DD-PBE0 gives carbon dioxide (CO₂) [R3̄m] (at 3 GPa) a calculated band gap Eg of 11.6 eV.
DFT (r2SCAN) predicts that Cs2SrMg2S4 [C2/m] has a volume per atom of 30 Å³ per atom.
PET-OMAD-S (machine-learned potential) predicts that BaSbAuTe₃ [P2₁/m] has a G_VRH of 15.56 GPa, a Young's modulus (Voigt–Reuss–Hill average) of 39.51 GPa, a ν_VRH of 0.270, a polycrystalline P-wave velocity of 2.629 km/s, a transverse wave speed cT in a polycrystalline solid of 1.476 km/s and a θD^el of 153.2 K.
DFT (r2SCAN) gives vacancy-ordered double perovskite rubidium hexachlorostannate a ΔHf of -1.8 eV per atom. When it is measured, the formation enthalpy is -1529 kJ/mol (single crystal, 298 K).
r²SCAN+rVV10 predicts that ZrNbMo4 [P-3m1] has a density of states within about 0.2 eV of the Fermi energy of 0.647 states/eV per atom.
DFT (PBEsol) gives BeCd₃S₂Te₂ [R3m] a volume per atom of 26 Å³ per atom.
RS-DDH gives rock-salt magnesium selenide [Fm3̄m] (-1% uniaxial strain along [111]) a calculated direct band gap of 3.567 eV. When unstrained MgSe (zinc blende, F-43m) is measured, the band gap is 4.05 eV (300 K).
SevenNet-0 (machine-learned potential) predicts that ZnAl₃ [I4/mmm] has a volume per atom of 16 Å³ per atom.